Computed values

formula; space group; system; method; result
In7Pd2Sc (100); I4/mmm, No. 139; d_slab = 9.0 Å; r²SCAN+SOC; work function 4.37 eV
Mn8N; -; film with its surfaces parallel to the (111) planes, with a thickness of about 8 Å; HSE06; "density of states within about 0.2 eV of the Fermi level 0.234 states/eV per atom; spin polarisation near the Fermi level -8.81 %; largest spin moment on one atom 3.985 μB"
Ni3Sn-type InTi3; -; Mo on the Ti site, substituted fraction x = 1/18; r²SCAN; substitution energy 0.21 eV
Al3SrSi; I4mm, No. 107; Sb on the Si site, substituted fraction x = 1/5; HSE06; density of states within about 0.4 eV of the Fermi level 0.346 states/eV per atom